First-principles data

crystal & symmetry & system & theory & result \\
\hline
Ta2VRu5 & Pbam & (100) surface, 5.3 Å film & r²SCAN & vacuum work function 4.21 eV \\
trigonal CaMg2S3 & P-3m1 & - & HSE06 & calculated minimum vertical band gap 4.497 eV; orientationally averaged effective hole mass (harmonic average) 0.509 mₑ \\